{"formula": "Ta₃Zr₂Ge₄", "sg": "P2₁/c, #14", "xc": "MS-PBEl", "remark": "doubtful: it includes the strain energy of another functional's geometry", "heat of formation [eV per atom]": -0.69}
{"formula": "VRb₂Cl₃F", "sg": "Immm, #71", "xc": "r2SCAN+D3(BJ)-ATM", "remark": "not the ground state", "hole effective mass (harmonic mean over directions) [mₑ]": 2.552, "largest atomic spin magnetic moment [μ_B]": 2.400}
{"formula": "Cs2NiBr5", "sg": "I4mm", "case": "(100) surface, 18.8 Å film", "xc": "r2SCAN+rVV10", "largest atomic spin magnetic moment [μ_B]": 0.927}
{"formula": "PtCo₂Rh", "case": "(100) surface slab, roughly 7 Å in thickness, outermost Co sites occupied by Al", "xc": "PBEsol", "DOS within ~0.2 eV of EF [states/eV per atom]": 1.137, "electron spin polarization in an energy window around EF [%]": -37.67, "largest atomic spin magnetic moment [μ_B]": 1.653}
{"formula": "NiNb₄As", "sg": "P4/mcc, #124", "xc": "r²SCAN", "V/N [Å^3/atom]": 16.3}
{"formula": "In3GaSe4", "sg": "Cm", "case": "Pb substituting for In (site 3 of 3), 1 in 12", "xc": "r2SCAN+D3(BJ)", "energy of substitution [eV]": 1.44}
{"formula": "B₅N₄P", "sg": "I4̄m2, #119", "xc": "HSE06", "theoretical band gap Eg [eV]": 1.26}
{"formula": "AlGa₂Rh₄Y", "sg": "R3̄m, #166", "case": "(101̄0) surface plane, 5.0 Å thick film", "xc": "r²SCAN", "surface energy per unit area [J m⁻²]": 1.75}
{"formula": "SnTe₅", "case": "(100) surface slab, roughly 11 Å in thickness, outermost Te sites occupied by S", "xc": "HSE06", "DOS within ~0.2 eV of EF [states/eV per atom]": 0.323}
{"formula": "CoHf₂N₂", "sg": "Fmmm, #69", "xc": "PBEsol", "DOS within ~0.4 eV of EF [states/eV per atom]": 0.358, "largest atomic spin magnetic moment [μ_B]": 0.000, "electron spin polarization in an energy window around EF [%]": -3.92}
{"formula": "Pt₄Mo", "sg": "I4/mmm, #139", "xc": "revTPSS", "remark": "doubtful: it includes the strain energy of another functional's geometry", "heat of formation [eV per atom]": -0.20}
{"formula": "NpLi₄O₅", "sg": "I4/m, #87", "xc": "TASK", "largest atomic spin magnetic moment [μ_B]": 1.382}
{"formula": "KNOF2", "sg": "Pnma", "case": "(100) surface, 10.3 Å film", "xc": "HSE06", "theoretical direct band gap [eV]": 4.965}
{"formula": "LiCsTeCl₆", "sg": "P312, #149", "case": "(112̄0) surface plane, 6.6 Å thick film", "xc": "r²SCAN", "surface energy per unit area [J m⁻²]": 0.20}
{"formula": "AlLiSe₂", "sg": "Pna2₁, #33", "case": "(010) surface plane, 8.3 Å thick film", "xc": "r²SCAN", "ionization potential [eV]": 6.46}
{"formula": "PtLaGe₃", "sg": "P2/m, #10", "case": "(110) surface plane, 12.0 Å thick film", "xc": "rev-vdW-DF2", "DOS within ~0.2 eV of EF [states/eV per atom]": 0.378}